crystal	symmetry	system	method	remark	²⁷Al quadrupolar coupling constant [MHz]	N↑ − N↓ in the atom's Voronoi cell [electrons]
corundum (Al2O3)	-	Ca dopant on an Al site (Ca_Al), charge +2, spin 3/2, about C3 symmetry, nucleus: Al with 6 O at 1.82 to 1.99 Å, 3.25 Å from the atom with the most spin, mean of 3 alike	r2SCAN on HSE06 geometries	the ground state is unsure	2.69	-0.003
wurtzite AlN	P63mc	S-B pair (S_N–B_Al), charge 0, spin 1/2, about Cs symmetry, nucleus: Al with 4 N at 1.86 to 1.90 Å, 4.81 Å from the atom with the most spin, mean of 2 alike	r2SCAN on HSE06 geometries	this charge is never the stable one	2.23	0.006